Formula & Method & Remark & Harmonic heat capacity (500 K) [J/(g K)] & Harmonic heat capacity (600 K) [J/(g K)] \\
\hline
amorphous Ta50Bi34Ti16 oxide & r2SCAN+rVV10 & a learned potential made the glass & 0.339 & 0.350 \\